DFT results

HISS gives the As1 Ca1 Li1 (001) surface in Pnma, No. 62 (slab thickness = 7.8 Å) an ionization potential of 3.08 eV.

r2SCAN predicts that the Au2 Ba1 Se4 V1 (001) surface in I222, No. 23 (slab thickness = 8.3 Å) has an ionization potential of 5.30 eV.

HSEsol predicts that the Ni1 O6 Ta2 (001) surface in P4<sub>2</sub>/mnm, No. 136 (slab thickness = 13.5 Å) has an ionization potential of 8.23 eV.

r2SCAN predicts that the Cu2 O1 (100) surface in Cmcm, No. 63 (slab thickness = 3.7 Å) has an ionization potential of 5.32 eV. As measured, Cu2 O1 (Pn-3m) has an ionisation energy of 5.15 eV (photoemission threshold).

TASK gives the β-RbSiH<sub>3</sub> (100) surface (slab thickness = 13.8 Å) an ionization potential of 4.50 eV.

HISS gives the Ca1 S5 Sn2 (110) surface in P-1, No. 2 (slab thickness = 7.7 Å) an ionization potential of 7.31 eV.

HSE06 predicts that the ordered Ba<sub>2</sub>Si<sub>0.5</sub>Ge<sub>0.5</sub> (11-20) surface in R-3m, No. 166 (slab thickness = 5.5 Å) has an ionization potential of 2.39 eV.

PBEsol predicts that the alpha-OsP<sub>4</sub> (010) surface in P2<sub>1</sub>/c, No. 14 (slab thickness = 9.3 Å) has an ionization potential of 5.40 eV.